compound & space group & case & theory & remark & result \\
\hline
non-crystalline Ga-Zn oxide of metal composition Ga:Zn = 1:1 & - & H atom (of a hydroxyl; nearest O at 0.975 and 1.87 Å; its O has Zn at 1.94 Å (which has 4 O), Zn at 2.05 Å (6 O)) at interstitial H (charge -1; as a hydroxyl; nearest metals Zn at 2.2 Å, Zn at 2.5 Å, Ga at 2.7 Å, Ga at 2.8 Å and Ga at 3.0 Å) & HSE06 on r2SCAN geometries & such values missed their lab check, which had only other elements; a learned potential made the glass; metals trap two of the electrons & quadrupole coupling C_Q of ²H 0.270 MHz; field-gradient asymmetry η 0.02 \\
H interstitial in amorphous In-Sn-O (In:Sn = 1:1) & - & mean over sites & HSE06 (relaxed in HSE06) + transition-state theory with r2SCAN prefactors & a learned potential made the glass; not checked against measurements & log10 of the lowest-barrier hop's rate per second (charge +1, the proton moves to another O, at 100 °C) 3.5; log10 of the lowest-barrier hop's rate per second (charge +1, the proton moves to another O, at 250 °C) 6.3; log10 of the lowest-barrier hop's rate per second (charge +1, the proton moves to another O, at 400 °C) 7.8 \\
layer of adsorbed CH$_{3}$ on aluminum-terminated Ni$_{2}$Al$_{3}$ (10-11) & - & 1.21 nm² cell & optB88-vdW//rev-vdW-DF2 & not checked against measurements & mean adsorption energy per adsorbate (negative if bound) (0.8 per nm²) -2.64 eV; mean adsorption energy per adsorbate (negative if bound) (4.1 per nm²) -2.58 eV; mean adsorption energy per adsorbate (negative if bound) (5.8 per nm²) -2.47 eV; mean adsorption energy per adsorbate (negative if bound) (8.3 per nm²) -2.35 eV; mean adsorption energy per adsorbate (negative if bound) (9.1 per nm²) -2.17 eV; mean adsorption energy per adsorbate (negative if bound) (9.9 per nm²) -2.04 eV \\
MgZnO$_{2}$ & Pmc2$_{1}$, no. 26 & Sn$_{Mg}$ center, an ordered alloy & HSE06 hybrid DFT & a charge may not be stable & emission width at 300 K (hole capture at charge +1) 0.63 eV \\